Relaxed structures from a DFT study of OH adsorbed on Si(111), with one OH on each top Si atom

They can include metastable forms and reference structures, such as a clean host or a free molecule. Learned potentials proposed many of the starting structures, and made any amorphous part.

A slab (H19O10Si54, net moment 1 μB), relaxed in r2SCAN+rVV10 with the first 27 atoms held:
83
Lattice="11.531 0 0 -5.7655 9.9862 0 0 0 28" pbc="T T F"
H 1.922 1.11 5
H 5.765 1.11 5
H 9.609 1.11 5
H 0 4.439 5
H 3.844 4.439 5
H 7.687 4.439 5
H -1.922 7.768 5
H 1.922 7.768 5
H 5.765 7.768 5
Si 1.922 1.11 6.495
Si 5.766 1.11 6.495
Si 9.609 1.11 6.495
Si 0 4.438 6.495
Si 3.844 4.438 6.495
Si 7.687 4.438 6.495
Si -1.922 7.767 6.495
Si 1.922 7.767 6.495
Si 5.766 7.767 6.495
Si 0 0 7.28
Si 3.844 0 7.28
Si 7.687 0 7.28
Si -1.922 3.329 7.28
Si 1.922 3.329 7.28
Si 5.766 3.329 7.28
Si -3.844 6.657 7.28
Si 0 6.657 7.28
Si 3.844 6.657 7.28
Si 3.854 0.028 9.65
Si 7.691 0.005 9.63
Si 1.927 3.319 9.62
Si 9.604 3.319 9.627
Si 7.674 6.64 9.648
Si -0.017 6.671 9.601
Si 3.854 6.658 9.621
Si -5.752 9.978 9.616
Si 5.757 3.329 9.65
Si 1.912 5.553 10.322
Si 0.001 2.208 10.384
Si 7.683 2.219 10.437
Si -1.91 5.539 10.403
Si -3.826 8.87 10.397
Si 0.01 8.873 10.414
Si 3.855 8.879 10.391
Si 3.838 2.25 10.498
Si 5.742 5.535 10.482
Si 1.905 5.531 12.619
Si 0.002 2.166 12.724
Si -3.786 8.839 12.74
Si 3.896 8.856 12.735
Si 7.672 2.195 12.8
Si -1.822 5.515 12.752
Si 0.059 8.81 12.765
Si 3.833 2.217 12.89
Si 5.783 5.535 12.867
Si 9.609 1.075 13.53
Si 0.098 4.366 13.508
Si 7.785 4.441 13.509
Si -1.87 7.719 13.542
Si 2.011 7.688 13.481
Si 1.896 1.048 13.555
Si 5.761 1.015 13.567
Si 5.821 7.774 13.565
Si 4.347 4.155 14.171
O 3.074 4.812 15.026
O 2.132 7.47 15.144
O 5.734 0.811 15.218
O 1.754 0.876 15.215
O 9.629 0.944 15.197
O 0.2 4.3 15.168
O 7.857 4.419 15.204
O -1.929 7.604 15.203
O 5.821 7.774 15.23
H 3.092 5.755 15.269
O 5.311 3.54 15.383
H 6.185 3.951 15.539
H 1.083 4.552 15.478
H 8.229 5.218 15.599
H 6.055 8.617 15.635
H 1.42 1.649 15.682
H 5.568 1.665 15.654
H 9.467 1.762 15.679
H 2.322 8.265 15.656
H -1.743 8.415 15.687

A slab (H19O10Si54, net moment 1 μB), relaxed in r2SCAN+rVV10 with the first 27 atoms held:
83
Lattice="11.531 0 0 -5.7655 9.9862 0 0 0 28" pbc="T T F"
H 1.922 1.11 5
H 5.765 1.11 5
H 9.609 1.11 5
H 0 4.439 5
H 3.844 4.439 5
H 7.687 4.439 5
H -1.922 7.768 5
H 1.922 7.768 5
H 5.765 7.768 5
Si 1.922 1.11 6.495
Si 5.766 1.11 6.495
Si 9.609 1.11 6.495
Si 0 4.438 6.495
Si 3.844 4.438 6.495
Si 7.687 4.438 6.495
Si -1.922 7.767 6.495
Si 1.922 7.767 6.495
Si 5.766 7.767 6.495
Si 0 0 7.28
Si 3.844 0 7.28
Si 7.687 0 7.28
Si -1.922 3.329 7.28
Si 1.922 3.329 7.28
Si 5.766 3.329 7.28
Si -3.844 6.657 7.28
Si 0 6.657 7.28
Si 3.844 6.657 7.28
Si 3.841 0.023 9.64
Si 1.929 3.33 9.642
Si 5.758 3.323 9.624
Si 9.604 3.326 9.626
Si 0.023 6.638 9.646
Si -3.824 6.661 9.599
Si 3.832 6.665 9.628
Si 1.916 9.985 9.628
Si 5.747 9.982 9.627
Si 5.773 5.557 10.327
Si -0.001 2.217 10.396
Si 7.68 2.218 10.412
Si -1.922 5.545 10.409
Si -3.851 8.872 10.372
Si -0.009 8.869 10.391
Si 3.828 8.878 10.445
Si 3.844 2.242 10.487
Si 1.952 5.529 10.487
Si 5.776 5.569 12.626
Si -0.004 2.222 12.738
Si -3.878 8.811 12.706
Si -0.03 8.85 12.731
Si 7.664 2.198 12.765
Si -1.978 5.53 12.759
Si 3.813 8.878 12.816
Si 3.837 2.206 12.878
Si 1.924 5.534 12.873
Si 1.886 1.019 13.481
Si 9.61 1.127 13.547
Si -0.068 4.442 13.546
Si 7.608 4.425 13.497
Si -1.953 7.744 13.525
Si 5.738 7.721 13.511
Si 5.764 1.059 13.571
Si 1.879 7.776 13.582
Si 3.356 4.147 14.166
O 4.555 4.982 14.968
O 1.905 0.943 15.176
O 5.744 1.042 15.237
O 9.651 1.137 15.218
O -0.202 4.447 15.205
O 7.494 4.402 15.173
O -1.949 7.691 15.194
O 5.888 7.703 15.17
O 1.866 7.893 15.247
H 5.313 4.49 15.322
O 2.402 3.6 15.419
H 2.289 2.635 15.531
H 1.138 0.509 15.57
H 9.685 2.017 15.61
H 0.65 4.185 15.602
H 7.86 5.178 15.614
H 5.244 7.126 15.599
H -2.14 8.528 15.63
H 6.524 0.661 15.656
H 1.127 7.449 15.679

A slab (H19O10Si54, net moment 1 μB), relaxed in r2SCAN+rVV10 with the first 27 atoms held:
83
Lattice="11.531 0 0 -5.7655 9.9862 0 0 0 28" pbc="T T F"
H 1.922 1.11 5
H 5.765 1.11 5
H 9.609 1.11 5
H 0 4.439 5
H 3.844 4.439 5
H 7.687 4.439 5
H -1.922 7.768 5
H 1.922 7.768 5
H 5.765 7.768 5
Si 1.922 1.11 6.495
Si 5.766 1.11 6.495
Si 9.609 1.11 6.495
Si 0 4.438 6.495
Si 3.844 4.438 6.495
Si 7.687 4.438 6.495
Si -1.922 7.767 6.495
Si 1.922 7.767 6.495
Si 5.766 7.767 6.495
Si 0 0 7.28
Si 3.844 0 7.28
Si 7.687 0 7.28
Si -1.922 3.329 7.28
Si 1.922 3.329 7.28
Si 5.766 3.329 7.28
Si -3.844 6.657 7.28
Si 0 6.657 7.28
Si 3.844 6.657 7.28
Si 3.857 0 9.626
Si 7.686 0.001 9.633
Si -1.921 3.333 9.628
Si 1.927 3.329 9.616
Si 5.764 3.335 9.632
Si 7.688 6.645 9.628
Si 0 6.661 9.634
Si 3.841 6.659 9.633
Si 5.761 9.981 9.616
Si 0.006 2.214 10.39
Si 3.841 2.219 10.419
Si 7.687 2.223 10.423
Si -1.917 5.549 10.441
Si 1.918 5.542 10.422
Si 5.76 5.552 10.445
Si -3.841 8.875 10.378
Si 3.842 8.88 10.431
Si 0.005 8.876 10.453
Si 0.031 2.201 12.719
Si -3.832 8.857 12.705
Si 3.831 2.216 12.762
Si 7.695 2.205 12.773
Si -1.91 5.53 12.8
Si 1.915 5.516 12.765
Si 5.759 5.54 12.806
Si 0.008 8.866 12.82
Si 3.847 8.869 12.785
Si 1.927 1.05 13.572
Si 5.756 1.112 13.576
Si 9.646 1.111 13.557
Si -0.004 4.389 13.61
Si 3.839 4.425 13.618
Si 7.691 4.412 13.577
Si 1.932 7.726 13.588
Si -1.937 7.753 13.573
Si 5.791 7.772 13.561
O 1.899 0.896 15.191
O 5.709 1.064 15.226
O 9.716 1.087 15.207
O -0.081 4.285 15.226
O 7.685 4.26 15.226
O 3.841 4.448 15.24
O -2.054 7.697 15.221
O 1.897 7.72 15.235
O 5.843 7.761 15.216
H 9.885 1.935 15.636
H 6.024 8.612 15.633
H 1.918 1.807 15.714
H 5.72 1.909 15.689
H 0.735 3.843 15.707
H 3.066 3.919 15.715
H 7.753 5.07 15.744
H 2.506 7.125 15.685
H -2.086 8.544 15.681
O 1.933 3.17 16.232
H 1.936 3.182 17.193

A slab (H19O10Si54, net moment 1 μB), relaxed in r2SCAN+rVV10 with the first 27 atoms held:
83
Lattice="11.531 0 0 -5.7655 9.9862 0 0 0 28" pbc="T T F"
H 1.922 1.11 5
H 5.765 1.11 5
H 9.609 1.11 5
H 0 4.439 5
H 3.844 4.439 5
H 7.687 4.439 5
H -1.922 7.768 5
H 1.922 7.768 5
H 5.765 7.768 5
Si 1.922 1.11 6.495
Si 5.766 1.11 6.495
Si 9.609 1.11 6.495
Si 0 4.438 6.495
Si 3.844 4.438 6.495
Si 7.687 4.438 6.495
Si -1.922 7.767 6.495
Si 1.922 7.767 6.495
Si 5.766 7.767 6.495
Si 0 0 7.28
Si 3.844 0 7.28
Si 7.687 0 7.28
Si -1.922 3.329 7.28
Si 1.922 3.329 7.28
Si 5.766 3.329 7.28
Si -3.844 6.657 7.28
Si 0 6.657 7.28
Si 3.844 6.657 7.28
Si 7.689 0.003 9.629
Si -1.916 3.336 9.631
Si 1.923 3.338 9.625
Si 5.763 3.335 9.63
Si 7.69 6.639 9.629
Si 0.008 6.654 9.639
Si 3.839 6.655 9.638
Si -1.913 9.984 9.613
Si 5.758 9.984 9.614
Si 0.007 2.214 10.404
Si 3.838 2.214 10.401
Si 7.689 2.226 10.413
Si -3.844 8.872 10.359
Si 0.002 8.878 10.426
Si 3.842 8.878 10.428
Si 1.923 5.546 10.468
Si -1.913 5.551 10.455
Si 5.759 5.551 10.45
Si 0.03 2.202 12.739
Si 3.824 2.203 12.735
Si -3.841 8.853 12.677
Si 7.693 2.208 12.758
Si -1.905 5.536 12.821
Si 1.929 5.52 12.834
Si 5.758 5.534 12.813
Si 0.001 8.868 12.777
Si 3.848 8.866 12.78
Si 5.752 1.107 13.546
Si 9.634 1.106 13.549
Si 1.929 1.035 13.566
Si -0.004 4.388 13.637
Si 3.862 4.386 13.638
Si 7.691 4.41 13.581
Si -1.945 7.774 13.562
Si 1.923 7.753 13.593
Si 5.794 7.769 13.56
O 1.932 0.855 15.184
O 5.732 1.043 15.202
O 9.646 1.042 15.204
O 7.679 4.239 15.227
O 1.914 7.721 15.24
O -2.06 7.8 15.21
O 5.9 7.773 15.21
O -0.09 4.262 15.25
O 3.943 4.258 15.251
H 6.075 8.629 15.619
H -2.292 8.653 15.599
H 1.93 1.78 15.722
H 5.607 1.887 15.654
H 9.775 1.884 15.658
H 0.724 3.813 15.718
H 3.126 3.807 15.717
H 1.852 8.561 15.707
H 7.657 5.044 15.755
O 1.929 3.104 16.227
H 1.935 3.122 17.188

A slab (H19O10Si54, net moment 1 μB), relaxed in r2SCAN+rVV10 with the first 27 atoms held:
83
Lattice="11.531 0 0 -5.7655 9.9862 0 0 0 28" pbc="T T F"
H 1.922 1.11 5
H 5.765 1.11 5
H 9.609 1.11 5
H 0 4.439 5
H 3.844 4.439 5
H 7.687 4.439 5
H -1.922 7.768 5
H 1.922 7.768 5
H 5.765 7.768 5
Si 1.922 1.11 6.495
Si 5.766 1.11 6.495
Si 9.609 1.11 6.495
Si 0 4.438 6.495
Si 3.844 4.438 6.495
Si 7.687 4.438 6.495
Si -1.922 7.767 6.495
Si 1.922 7.767 6.495
Si 5.766 7.767 6.495
Si 0 0 7.28
Si 3.844 0 7.28
Si 7.687 0 7.28
Si -1.922 3.329 7.28
Si 1.922 3.329 7.28
Si 5.766 3.329 7.28
Si -3.844 6.657 7.28
Si 0 6.657 7.28
Si 3.844 6.657 7.28
Si 0.004 0.005 9.63
Si 7.698 0.028 9.649
Si 1.916 3.32 9.627
Si 5.77 3.32 9.62
Si 9.601 3.33 9.65
Si -0.014 6.64 9.648
Si -3.833 6.658 9.621
Si 3.827 6.671 9.602
Si -1.908 9.978 9.616
Si 5.755 5.554 10.323
Si -0.005 2.22 10.437
Si 3.844 2.209 10.385
Si 1.934 5.539 10.404
Si -3.832 8.879 10.392
Si 0.018 8.871 10.396
Si 3.854 8.874 10.412
Si 7.681 2.251 10.497
Si -1.945 5.535 10.482
Si 5.75 5.532 12.621
Si 3.845 2.167 12.725
Si 0.057 8.84 12.738
Si -3.791 8.857 12.736
Si -0.016 2.196 12.8
Si 2.021 5.516 12.753
Si 3.902 8.812 12.763
Si 7.676 2.218 12.889
Si -1.905 5.536 12.867
Si 1.921 1.075 13.531
Si 0.097 4.442 13.509
Si 3.942 4.367 13.51
Si 1.973 7.721 13.541
Si 5.854 7.689 13.482
Si 5.74 1.048 13.555
Si 9.603 1.016 13.566
Si -1.865 7.775 13.565
Si 8.19 4.156 14.171
O 6.92 4.816 15.027
O 5.972 7.475 15.145
O 9.575 0.81 15.217
O 1.938 0.945 15.198
O 5.6 0.872 15.214
O 4.043 4.301 15.17
O 0.169 4.421 15.204
O 1.915 7.609 15.202
O -1.863 7.774 15.23
H 6.94 5.758 15.271
O 9.154 3.538 15.382
H -1.504 3.949 15.54
H 4.924 4.555 15.481
H 0.541 5.22 15.599
H -1.625 8.618 15.634
H 5.273 1.647 15.685
H 9.409 1.665 15.652
H 1.779 1.764 15.679
H 6.156 8.271 15.656
H 2.099 8.422 15.684

A slab (H18O9Si54), relaxed in r2SCAN+rVV10 with the first 27 atoms held:
81
Lattice="11.531 0 0 -5.7655 9.9862 0 0 0 28" pbc="T T F"
H 1.922 1.11 5
H 5.765 1.11 5
H 9.609 1.11 5
H 0 4.439 5
H 3.844 4.439 5
H 7.687 4.439 5
H -1.922 7.768 5
H 1.922 7.768 5
H 5.765 7.768 5
Si 1.922 1.11 6.495
Si 5.766 1.11 6.495
Si 9.609 1.11 6.495
Si 0 4.438 6.495
Si 3.844 4.438 6.495
Si 7.687 4.438 6.495
Si -1.922 7.767 6.495
Si 1.922 7.767 6.495
Si 5.766 7.767 6.495
Si 0 0 7.28
Si 3.844 0 7.28
Si 7.687 0 7.28
Si -1.922 3.329 7.28
Si 1.922 3.329 7.28
Si 5.766 3.329 7.28
Si -3.844 6.657 7.28
Si 0 6.657 7.28
Si 3.844 6.657 7.28
Si 0 0.001 9.628
Si 3.844 0.001 9.628
Si 7.688 0.001 9.628
Si -1.921 3.33 9.628
Si 1.922 3.329 9.628
Si 5.766 3.33 9.628
Si -3.843 6.658 9.628
Si 0 6.658 9.628
Si 3.844 6.658 9.628
Si 0.001 2.219 10.414
Si 3.845 2.22 10.414
Si 7.688 2.22 10.412
Si -1.921 5.548 10.414
Si 1.923 5.548 10.412
Si 5.767 5.548 10.413
Si -3.843 8.877 10.412
Si 0.001 8.877 10.413
Si 3.844 8.877 10.414
Si 0.001 2.191 12.767
Si 3.844 2.191 12.767
Si 7.688 2.191 12.765
Si -1.92 5.52 12.768
Si 1.924 5.52 12.765
Si 5.768 5.52 12.767
Si -3.844 8.848 12.765
Si 0 8.848 12.767
Si 3.844 8.849 12.768
Si 1.923 1.074 13.543
Si 5.767 1.075 13.543
Si 9.61 1.075 13.543
Si 0.004 4.404 13.543
Si 3.846 4.404 13.543
Si 7.69 4.403 13.543
Si -1.922 7.733 13.543
Si 1.922 7.732 13.543
Si 5.767 7.732 13.543
O 1.923 0.955 15.209
O 5.769 0.96 15.21
O 9.608 0.961 15.21
O 0.009 4.288 15.21
O 3.847 4.289 15.21
O 7.691 4.284 15.21
O -1.925 7.619 15.21
O 1.92 7.613 15.21
O 5.767 7.616 15.21
H 1.924 1.795 15.68
H 5.778 1.802 15.678
H 9.605 1.803 15.678
H 0.032 5.13 15.679
H 3.86 5.131 15.678
H 7.706 5.124 15.68
H -1.93 8.461 15.678
H 1.918 8.453 15.68
H 5.773 8.458 15.679
